{"formula": "Na2TlPO4(1 0 0) surface", "sg": "I-42m", "case": "14.1 Å thick film", "xc": "PBEsol+D3(BJ)", "remark": "doubtful: it includes the strain energy of another functional's geometry", "surface formation energy [J m-2]": 0.85}
{"formula": "TiAl3-type TaPd3", "case": "Sn substituting for Pd (SnPd) (site 2 of 2), 1/27 substitution", "xc": "DFT (LDA)", "N(E) within ~0.4 eV of EF [states/eV per atom]": 0.492}
{"formula": "Sc4GeS3", "case": "(100)-oriented slab, approximately 8 Å thick", "xc": "SG4", "work function Φ [eV]": 3.21}
{"formula": "Pd2Cu", "sg": "I4/mmm", "xc": "PET-OMat-S (machine-learned potential)", "cell volume per atom [Å^3/atom]": 14.2}
{"formula": "MoSiGe", "sg": "P3_212", "xc": "HSE03", "median optical transition energy E_med [eV]": 3.071}
{"formula": "Pd2Ni3GeSi3(0 1 0) surface", "sg": "Amm2", "case": "10.7 Å thick film", "xc": "DFT (r2SCAN)", "remark": "doubtful: it includes the strain energy of another functional's geometry", "surface formation energy [J m-2]": 1.41}
{"formula": "NaPS3", "sg": "P2_1/m", "xc": "r²SCAN0", "calculated widest gap in the density of states around EF [eV]": 4.150, "calculated E_LUMO − E_HOMO [eV]": 4.150}
{"formula": "NbMnRuAl", "sg": "F-43m", "xc": "MACE-MPA-0 (machine-learned potential)", "cell volume per atom [Å^3/atom]": 14.4}
{"formula": "YScAs2O8", "sg": "I-4m2", "case": "neutral As monovacancy (VAs) (site 2 of 2), supercell size: 36 atoms", "xc": "DD-RSH-CAM", "calculated E_LUMO − E_HOMO [eV]": 1.750, "net μ_spin per cell [μB]": 1, "largest atomic spin magnetic moment [μB]": 0.283}
{"formula": "Zn4SnGeO8", "sg": "C2/m", "case": "neutral antisite Ge on the Zn sublattice (GeZn) (4-fold site), 28-atom supercell, referenced to the pure elements", "xc": "DFT (LDA)", "remark": "doubtful: it includes the strain energy of another functional's geometry", "defect formation enthalpy ΔHf [eV]": 2.08}
{"formula": "CdGeN2(1 1 0) surface", "sg": "I-42d", "case": "8.6 Å thick film", "xc": "hybrid DFT (HSE06)", "E_vac − E_VBM [eV]": 6.15}
{"formula": "SnTe5", "case": "(100)-oriented slab, ≈11 Å thick, Te → S substitution at the outermost Te sites", "xc": "SOGGA", "calculated electronic band gap [eV]": 0.00}
{"formula": "Np2Pt2In(1 0 0) surface", "sg": "P4/mbm", "case": "7.6 Å thick film", "xc": "DFT-PBEsol", "remark": "not the ground state", "net spin moment [μB/atom]": 1.63}
{"formula": "Ti4GeSi", "sg": "P4/mcc", "case": "(101) surface, 7.7 Å film", "xc": "hybrid DFT (HSE06)", "N(E) within ~0.2 eV of EF [states/eV per atom]": 0.491}
{"formula": "Zr5Si3N", "sg": "P6_3/mcm", "case": "Mo substituting for Zr (MoZr) (8-fold site), 1/20 substitution", "xc": "SevenNet-l3i5 (machine-learned potential)", "energy of substitution [eV]": 0.00}
{"formula": "SrMg11Pt", "sg": "C2/m", "case": "Ba substituting for Sr (BaSr), 1/4 substitution", "xc": "OFR2", "N(E) within ~0.4 eV of EF [states/eV per atom]": 0.496}
{"formula": "ZrRuAl", "sg": "Cmcm", "xc": "DFT (r2SCAN)", "lattice parameter along the a axis [angstrom]": 4.103, "length of lattice vector b [angstrom]": 9.331, "lattice constant c [angstrom]": 5.372}
{"formula": "Zr2TiRh3", "sg": "Immm", "xc": "DFT-PBEsol", "elastic Debye temperature θD [K]": 350.1}
{"formula": "Y5CS5(0 1 0) surface", "sg": "C2/m", "case": "8.1 Å thick film", "xc": "hybrid DFT (HSE06)", "remark": "doubtful: it includes the strain energy of another functional's geometry", "surface formation energy [J m-2]": 0.62}
{"formula": "LaH2I", "sg": "R-3m", "xc": "optB88-vdW", "remark": "doubtful: it includes the strain energy of another functional's geometry", "E_f [eV atom⁻¹]": -1.13}
{"formula": "MgLaCuZn(1 1 0) surface", "sg": "F-43m", "case": "12.2 Å thick film", "xc": "HISS", "calculated electronic band gap [eV]": 0.00}
{"formula": "BaCaZn2Ge2", "sg": "P-3m1", "xc": "DFT-PBEsol", "E_f [eV atom⁻¹]": -0.52}
{"formula": "Zr2CuTe4", "sg": "I41/amd", "case": "Li substituting for Cu, 1 in 4", "xc": "r²SCAN+SOC", "N(E) within ~0.4 eV of EF [states/eV per atom]": 0.480}
{"formula": "Ti3Mo2", "sg": "R-3m", "xc": "EAM (force field)", "GH [GPa]": 67.55, "Young's modulus (Voigt–Reuss–Hill average) [GPa]": 175.4, "elastic modulus C11 [GPa]": 257.3, "elastic modulus C12 [GPa]": 103.3, "elastic modulus C13 [GPa]": 78.73, "elastic modulus C33 [GPa]": 268.0}